Computed values

At the r2SCAN ΔSCF on r2SCAN+rVV10 geometries level, a surface Ti atom (bonded to 5 N, and to F of the adsorbate; 0.1 Å below the adsorbate-free surface's top heavy atom; one of 2 alike) beside intact adsorbed CH2F2 on pristine TiN(100) (adsorbed at an areal density of 0.86/nm²) (remark: its lab check passed, but had no case like this; its calibration, in a metal, may not carry over) shows a Ti 2p3/2 core-level binding energy (CLBE, Fermi-level reference, aligned to one measured peak) of 454.82 eV.

According to HSE06 ΔSCF on r2SCAN+rVV10 geometries, a surface Ti atom (bonded to 5 O, and to O of the adsorbate; 1.5 Å below the adsorbate-free surface's top heavy atom) beside the adsorbed product of the step O-Ti(OEt)3* + H2O → O-Ti(OH)(OEt)2* + EtOH (earlier: Ti(OEt)4 monomer binds at O-H and loses OEt as EtOH) on hydroxylated anatase TiO2(001) surface (4.7 terminal OH/nm²) (adsorbed at an areal density of 0.78/nm²) (remark: its lab check passed, but had no case like this; the real surface's full reconstruction is left out; its calibration, in a metal, may not carry over; the product may have lower forms; less sure for a transition metal in a compound) has a Ti 2p3/2 binding energy (referenced to the vacuum level of the adsorbate-free surface, calibrated to one measured line) of 463.68 eV.